Simulation summary

vdW-DF2 predicts that Na2PbOTe in P4/mmm has an electron band mass of 0.14 m0.
r2SCAN gives SnGe2C in Pmm2 (remark: doubtful: the k-mesh, or the interpolation on it, may be too coarse) a lattice parameter a of 3.301 angstrom, a b-axis lattice constant of 4.053 angstrom, a length of lattice vector c of 5.725 angstrom and a mean C–neighbor distance (2 nearest neighbors) of 1.997 angstrom.
r2SCAN+D3(BJ) predicts that Hf2TaSe4Te2 in P3m1 (+1% [1-100] uniaxial strain, lateral dimensions fixed) has a lowest zone-center optical phonon frequency (negative if imaginary) of 17.23 1/cm.
rVV10 predicts that Ca2AsPS6 in R3 has a lowest zone-center optical phonon frequency (negative if imaginary) of 42.15 1/cm.
PBEsol gives Ag2PbO2 in C2/c (-1.2% biaxial strain in the (010) plane) (remark: without LO-TO splitting) a highest optical phonon frequency at Γ of 494 1/cm.
PET-MAD-S 1.6 (machine-learned potential) predicts that Al6SbAs5 in Cm (at the lattice parameters of Ga6SbAs5) has a lowest zone-center optical phonon frequency (negative if imaginary) of 42.59 1/cm.
HSE06 gives CoNi2Ga3 in P4/mmm (under 2 GPa) a theoretical band gap Eg of 0.0 eV.
PBEsol gives Mg2HgZn5Se8 in P3m1 (+3% uniaxial strain along [11-20], other dimensions held) (remark: without LO-TO splitting) a highest optical phonon frequency at Γ of 318 1/cm.
HSE06 gives PtPd3Ge2Si2 in Amm2 a theoretical band gap Eg of 0.0 eV.
r2SCAN gives SnHg4Se2Te3 in R3m a mean atomic volume of 27 A^3/atom.
PBE0 gives Ag2BiGaSe4 in I-4 a theoretical minimum direct band gap of 2.842 eV.
PET-OMAD-S (machine-learned potential) predicts that Ti2NbAl5 in Pmmm has a Hill shear modulus of 70.61 GPa, an E_Hill of 175.3 GPa, a polycrystalline Poisson's ratio ν (Hill average) of 0.241, a longitudinal wave velocity of the polycrystalline aggregate of 6.975 km s⁻¹, a transverse sound velocity vt of the polycrystalline aggregate of 4.072 km s⁻¹ and a Debye temperature from elastic wave velocities of 536.2 K.
PBEsol gives Sr2Zn4InGaGe2 in Amm2 a Debye temperature from elastic wave velocities of 296.7 K.
PET-MAD-S 1.6 (machine-learned potential) predicts that CsKAgF5 in Pmmm has a Hill shear modulus of 6.39 GPa, an E_Hill of 17.50 GPa, a maximum phonon frequency at Γ (simulation cell) of 516.8 1/cm, a polycrystalline Poisson's ratio ν (Hill average) of 0.370, a longitudinal wave velocity of the polycrystalline aggregate of 2.818 km s⁻¹ and a transverse sound velocity vt of the polycrystalline aggregate of 1.279 km s⁻¹.
r2SCAN gives Y2PdTe in R3m a mean atomic volume of 27 A^3/atom.
MACE-MPA-0 (machine-learned potential) predicts that BaRhSnGe2 in I4mm has a lowest zone-center optical phonon frequency (negative if imaginary) of 73.21 1/cm.
HSE06 predicts that NbO2F in Imma has a density of 3.972 g/cm3, a mean nearest-neighbour (NN) spacing of 1.941 angstrom, a lattice parameter a of 5.611 angstrom, a b-axis lattice constant of 7.618 angstrom, a length of lattice vector c of 5.630 angstrom and a mean distance between the niobium site and the 6 closest atoms of 1.964 angstrom. Experiment gives NbO2F (cubic, Pm-3m) a density of 4 g/cm³ (298 K).
PBEsol gives LuScCS in R3m a mean atomic volume of 16 A^3/atom.
PBEsol predicts that Ti3AuN in P6_3/mmc has a mean atomic volume of 14 A^3/atom.
PBEsol gives CaIrNiSi2 in I-4m2 a mean atomic volume of 16 A^3/atom.
PBE0 gives ordered Rb0.5K0.25Na0.25AuSe0.5S0.5 in Imm2 (remark: doubtful: the cell and its end members may not have kept one structure) an energy relative to the composition-weighted average of RbKAu2SeS and RbNaAu2SeS in their Amm2 forms of 3.709 meV per atom.
r2SCAN predicts that MgScNi4 in F-43m has a lattice parameter a of 6.786 angstrom, a density of 6.462 g/cm3, a mean nearest-neighbour (NN) spacing of 2.528 angstrom and a mean Ni–neighbor distance (6 nearest neighbors) of 2.399 angstrom.
rigid-ion Morse (force field) predicts that MgAl2O4 spinel in Fd-3m (+2.4% uniaxial strain along [111]) has a strain-induced change in total energy of 5.124 meV per atom and an applied uniaxial stress (σ > 0 for tension) of 7.359 GPa.
r2SCAN+D3(BJ) gives ordered ZrS2Br1.5Cl0.5 in P1 (remark: without LO-TO splitting) a highest optical phonon frequency at Γ of 559 1/cm.
MN12-L gives Ba2Ag2SeTeCl2 in P4mm an electron band mass of 0.29 m0.
PBEsol gives ordered HgSn0.5Si0.5As2 in I-42m a lowest zone-center optical phonon frequency (negative if imaginary) of 14.17 1/cm.
r2SCAN gives HfZrGe2O8 in I-4m2 (-1.5% biaxial strain in the (100) plane) a mean atomic volume of 11 A^3/atom.
PBEsol predicts that Cd2ZnO3 in Cc (under 5 GPa) has a mean atomic volume of 14 A^3/atom.
DD-r2SCANH predicts that Ba3PtO4 in I4/mmm has a theoretical band gap Eg of 3.5 eV.
HSE06 predicts that BaPdGa in P-6m2 has a lowest zone-center optical phonon frequency (negative if imaginary) of 71.93 1/cm.
PET-OMAD-S (machine-learned potential) gives ordered Hg0.75Zn0.25Se0.25Te0.75 in Pmm2 (under biaxial strain of +1.6% in the (001) plane) (remark: without LO-TO splitting) a highest optical phonon frequency at Γ of 178 1/cm.
WC gives SrFeCoSi2 in I-4m2 (under biaxial strain of +1.5% in the (001) plane) a N(E) within ~0.2 eV of EF of 0.573 states/eV per atom.